Simulation summary

compound  symmetry  case  functional  remark  surface energy per unit area [J m⁻²]
Zn3SSe2  Cmc2_1  (100) slab, t_film = 11.7 Å  rSCAN  doubtful: it includes the strain energy of another functional's geometry  0.39